First-principles data

| formula | symmetry | case | theory | remark | result |
|---|---|---|---|---|---|
| trigonal In2AuPd | P-3m1, No. 164 | -1.5% biaxial strain in the (0001) plane | LDA+SOC | - | density of states within about 0.2 eV of the Fermi level 0.455 states/eV per atom; mean Fermi velocity 8.398 10⁵ m/s |
| orthorhombic ZnAu2Ni | Pmmm, No. 47 | - | HSE06 hybrid DFT | - | density of states within about 0.2 eV of the Fermi level 0.348 states/eV per atom; mean Fermi velocity 8.460 10⁵ m/s |
| tetragonal TiZrAs | I4/mmm, No. 139 | at 15 GPa | AM05 | - | density of states within about 0.2 eV of the Fermi level 0.521 states/eV per atom |
| tetragonal NbTiZr2N4 | I4/mmm, No. 139 | - | r2SCAN meta-GGA | - | density of states within about 0.2 eV of the Fermi level 0.438 states/eV per atom |
| tetragonal OsSc2Mg3 | P4/mmm, No. 123 | - | r2SCAN meta-GGA | - | density of states within about 0.2 eV of the Fermi level 0.374 states/eV per atom |
| tetragonal AlAg5 | P4/mmm, No. 123 | +1.5% uniaxial strain along [100], other dimensions held | r²SCAN+rVV10 | - | density of states within about 0.2 eV of the Fermi level 0.276 states/eV per atom |
| Zr6CuSi2 | P-62m | - | r2SCAN meta-GGA | - | density of states within about 0.2 eV of the Fermi level 0.995 states/eV per atom |
| L12 TiPd3 | Pm-3m | - | HSEsol | - | density of states within about 0.2 eV of the Fermi level 0.281 states/eV per atom; mean Fermi velocity 3.283 10⁵ m/s |
| tetragonal NbTiHf2N | P4/mmm, No. 123 | - | r2SCAN meta-GGA | - | density of states within about 0.2 eV of the Fermi level 0.571 states/eV per atom; shear modulus (Hill average) 94.16 GPa; Young's modulus (Hill average) 239.0 GPa; elastic constant C11 281.1 GPa; elastic constant C12 110.2 GPa; elastic constant C13 126.8 GPa |
| hexagonal SnPt3 | P6_3/mmc, No. 194 | - | revTPSS | - | density of states within about 0.2 eV of the Fermi level 0.547 states/eV per atom |
| ScPtCu | I4mm | - | WC | - | density of states within about 0.2 eV of the Fermi level 0.530 states/eV per atom; mean Fermi velocity 4.289 10⁵ m/s |
| rhombohedral Al2GaGe | R3m, No. 160 | - | r²SCAN+SOC | - | density of states within about 0.2 eV of the Fermi level 0.236 states/eV per atom; mean Fermi velocity 11.14 10⁵ m/s |
| orthorhombic CoW2 | Fmmm, No. 69 | - | SCAN | - | density of states within about 0.2 eV of the Fermi level 0.540 states/eV per atom; mean Fermi velocity 4.737 10⁵ m/s |
| tetragonal MnCuAgSiTe4 | I-4, No. 82 | - | PBEsol+SOC | - | density of states within about 0.2 eV of the Fermi level 0.087 states/eV per atom; largest spin moment on one atom 4.176 μB; largest orbital moment on one atom, in size 0.042 μB |
| cubic TlCuPtMg | F-43m, No. 216 | - | MS2 | - | density of states within about 0.2 eV of the Fermi level 0.305 states/eV per atom; mean Fermi velocity 11.04 10⁵ m/s |
| tetragonal PtWZr6 | I4/mmm, No. 139 | at 4.5 GPa | r2SCAN meta-GGA | - | density of states within about 0.2 eV of the Fermi level 0.970 states/eV per atom |
| ZrNi5 | Cmmm | - | DFT (PBEsol) | - | density of states within about 0.2 eV of the Fermi level 1.009 states/eV per atom |
| 2H-gold | - | - | DFT-LDA | - | density of states within about 0.2 eV of the Fermi level 0.288 states/eV per atom; mean Fermi velocity 12.85 10⁵ m/s |
| monoclinic sodium ozonide | P2_1, No. 4 | +1% uniaxial strain along [001], other dimensions held | vdW-DF-C09 | - | density of states within about 0.2 eV of the Fermi level 1.133 states/eV per atom; energy relative to the unstrained cell 0.135 meV/atom; uniaxial stress, positive in tension 0.376 GPa |
| monoclinic tungsten diphosphide | - | +3% uniaxial strain along [100], other dimensions held | SG4 | - | density of states within about 0.2 eV of the Fermi level 0.306 states/eV per atom; energy relative to the unstrained cell 17.77 meV/atom; uniaxial stress, positive in tension 12.69 GPa |
| monoclinic CaSrN4 | C2, No. 5 | -1% uniaxial strain along [010] | HSE06 hybrid DFT | - | density of states within about 0.2 eV of the Fermi level 0.367 states/eV per atom; energy relative to the unstrained cell 0.290 meV/atom; uniaxial stress, positive in tension -0.638 GPa |
| orthorhombic Sn2In | Pnnm, No. 58 | on the lattice of AuSn2 | rev-vdW-DF2 | doubtful | density of states within about 0.2 eV of the Fermi level 0.574 states/eV per atom |
| rhombohedral CrInO2 | R-3m, No. 166 | +1.5% biaxial strain in the (11-20) plane | optB88-vdW | - | density of states within about 0.2 eV of the Fermi level 0.292 states/eV per atom; mean Fermi velocity 2.261 10⁵ m/s; largest spin moment on one atom 2.807 μB |
| MoP | P-6m2 | - | DFT (PBEsol) | - | density of states within about 0.2 eV of the Fermi level 0.387 states/eV per atom; mean Fermi velocity 6.276 10⁵ m/s; Drude plasma energy (mean over directions) 5.527 eV; Drude plasma energy (in the basal plane) 5.229 eV; Drude plasma energy (along c) 6.081 eV; resistivity times mean free path, ρλ (mean over directions) 11.12 10⁻¹⁶ Ω m² |
| tetragonal Ag4Mg2La | I4/mmm, No. 139 | - | HSE06 hybrid DFT | doubtful | density of states within about 0.2 eV of the Fermi level 0.474 states/eV per atom |
| tetragonal AlTi2 | I4/mmm, No. 139 | - | revTPSS | - | density of states within about 0.2 eV of the Fermi level 0.617 states/eV per atom; mean Fermi velocity 3.279 10⁵ m/s |
| tetragonal IrRh2Sb | I4/mmm, No. 139 | on the lattice of Rh2CoSb | DFT-LDA | - | density of states within about 0.2 eV of the Fermi level 1.359 states/eV per atom; mean Fermi velocity 2.300 10⁵ m/s |
| tetragonal Nb2Si | I4/mcm, No. 140 | - | DFT (PBEsol) | - | density of states within about 0.2 eV of the Fermi level 0.694 states/eV per atom; shear modulus (Hill average) 103.7 GPa; Young's modulus (Hill average) 265.9 GPa; elastic constant C11 321.4 GPa; elastic constant C12 141.4 GPa; elastic constant C13 153.0 GPa |
| 1T-silicon ditelluride | - | on the lattice of AsTe2 | HSE06 hybrid DFT | - | density of states within about 0.2 eV of the Fermi level 0.517 states/eV per atom |
| hexagonal SnInSb | P6_3mc, No. 186 | - | mBEEF | doubtful | density of states within about 0.2 eV of the Fermi level 0.407 states/eV per atom |
| hexagonal CoRhTa | P6_3/mmc, No. 194 | +1.5% biaxial strain in the (0001) plane | PBEsol+SOC | - | density of states within about 0.2 eV of the Fermi level 0.959 states/eV per atom |
| Ru2CuAg | Pmmm | - | DFT-LDA | - | density of states within about 0.2 eV of the Fermi level 1.239 states/eV per atom; mean Fermi velocity 3.321 10⁵ m/s |